First-principles data

Boltzmann equation in r2SCAN+rVV10, with Te's mass set to 79 gives AgCd2GaTe4 (space group Cm, no. 8) (temperature: 300, grain: 20, mass of: Te, mass: 79.0) (remark: without scattering by electrons) a b-axis lattice thermal conductivity at 300 K (BTE, r2SCAN) with the atomic mass of one element changed of 1.58 W/(m·K), a c-axis lattice thermal conductivity at 300 K from the Boltzmann transport equation in r2SCAN with the atomic mass of one element altered of 1.24 W/(m·K) and a direction-averaged κ_L (20 nm grains, 300 K, r²SCAN phonon BTE, one element's mass changed) of 0.63 W/(m·K).